Compound & System & Method & Remark & Result \\
\hline
1 ML H(fcc)/Ru(0001) & O atom (bonded to S, and to Ru of the surface) of intact adsorbed SO2, adsorption density 0.99 nm⁻² & r2SCAN+rVV10 & a bond of the surface opens & bond distance R(O–S) 1.51 Å; bond length between adsorbate O and surface Ru 2.24 Å; z coordinate relative to the highest non-hydrogen atom of the slab without adsorbate 2.2 Å \\
hydroxylated rutile SnO2(110), 4.7 OH_t and 4.7 OH_b per nm² & O atom (in CH3O3S; bonded to S; accepting an H bond from O; one of 2 alike) of the adsorbed product of the step OH* + MeSO3H → O3SMe* + H2O, adsorption density 0.78 nm⁻² & r2SCAN+rVV10 & the product may have lower forms & bond distance R(O–S) 1.44 Å; H-bond distance as acceptor, measured to the H on the donor O 1.82 Å; z coordinate relative to the highest non-hydrogen atom of the slab without adsorbate 1.9 Å \\